{"compound": "rhombohedral ZrTi6N7", "space_group": "R-3m", "system": "point defect F_N (site 1 of 4), 14.3% F doping", "method": "PBEsol", "mean distance from the doped site to its 6 nearest neighbours [Å]": 2.516, "change in volume per atom [%]": 12.59}
{"compound": "La2Ir3CuAl4", "space_group": "C222", "system": "neutral Cu-on-Al antisite (site 1 of 3), 30-atom cell, from the pure elements", "method": "PET-OMAD-S (machine-learned potential)", "defect formation energy [eV]": 1.30}
{"compound": "orthorhombic perovskite calcium ruthenium trioxide(001) slab", "system": "film thickness 7.9 Å", "method": "r2SCAN+rVV10", "work function [eV]": 4.21}
{"compound": "trigonal Hf3ZrSe3Te5", "space_group": "P3m1", "system": "point defect Cl_Te (site 1 of 5), substituted fraction x = 1/20", "method": "rVV10", "density of states within about 0.4 eV of the Fermi level [states/eV per atom]": 0.302}
{"compound": "trigonal MgHgZn2Te4", "space_group": "P3m1", "system": "point defect Vac_Mg^0, 32-atom simulation cell, with respect to the elemental phases", "method": "r²SCAN", "defect formation energy [eV]": 3.66}
{"compound": "monoclinic RhCo4Pt3(010) slab", "space_group": "C2/m", "system": "film thickness 5.3 Å", "method": "r²SCAN", "mean distance to the nearest neighbour [Å]": 2.460, "distance between the film's outermost nuclei [Å]": 4.177, "shortest distance between two atoms [Å]": 2.357}
{"compound": "monoclinic TiTaO4", "space_group": "P2/c", "method": "r²SCAN", "shortest distance between two atoms [Å]": 1.901}
{"compound": "triclinic Bi4V2O11", "space_group": "P-1", "system": "point defect Va_O^0 (site 5 of 6), 34-atom simulation cell, with respect to the elemental phases", "method": "HSE06", "defect formation energy [eV]": 2.77}
{"compound": "monoclinic Cu2BiO4", "space_group": "C2/c", "system": "point defect Sb_Bi, substituted fraction x = 1/4", "method": "r²SCAN", "remark": "doubtful", "substitution energy [eV]": -0.48}
{"compound": "cubic CaZnSn", "space_group": "F-43m", "system": "point defect Cd_Sn, substituted fraction x = 1/8", "method": "r2SCAN+SOC", "density of states within about 0.4 eV of the Fermi level [states/eV per atom]": 0.220}
{"compound": "rhombohedral TaNbC2", "space_group": "R-3m", "system": "point defect Vac_C^0 (next to 6 Nb), 32-atom simulation cell, with respect to the elemental phases", "method": "PBEsol", "defect formation energy [eV]": 0.31}
{"compound": "monoclinic Rb2SnZn2Te4(010) slab", "space_group": "C2/m", "system": "film thickness 8.9 Å", "method": "PBEsol", "electron affinity [eV]": 2.96}
{"compound": "cubic Fe5Al8", "space_group": "I-43m", "system": "point defect Ge_Al (11-fold site), substituted fraction x = 1/16", "method": "PBEsol", "density of states within about 0.4 eV of the Fermi level [states/eV per atom]": 0.580, "spin polarisation near the Fermi level [%]": -51.30, "net spin moment of the cell [μB]": 14.15, "largest spin moment on one atom [μB]": 1.942}
{"compound": "CrNiRh2", "space_group": "P4/mmm", "method": "PBEsol", "volume [Å³ per atom]": 12.4}
{"compound": "cubic K4BaU3O12", "space_group": "Im-3m", "method": "HSE06", "calculated widest gap near the Fermi level [eV]": 3.901, "calculated gap between filled and empty levels [eV]": 3.901}
{"compound": "orthorhombic Mg2GeO4 (magnesium orthogermanate)", "space_group": "Fddd", "system": "(001) facet, film thickness 5.4 Å", "method": "PBEsol", "electron affinity [eV]": 3.72}